{"compound": "TaNi₂Cu", "space_group": "#47", "system": "at the lattice parameters of TaPt₂Cu", "method": "r2SCAN", "remark": "without LO-TO splitting", "top optical phonon [cm-1]": 154}
{"compound": "Nb₂Zn", "space_group": "#129", "method": "PBEsol", "remark": "without LO-TO splitting", "top optical phonon [cm-1]": 213}
{"compound": "P₂Te₂SeS", "space_group": "#2", "method": "r2SCAN", "remark": "without LO-TO splitting", "top optical phonon [cm-1]": 473}
{"compound": "InGaAl2Sb4", "space_group": "P-4m2", "method": "PBEsol", "remark": "without LO-TO splitting", "top optical phonon [cm-1]": 323}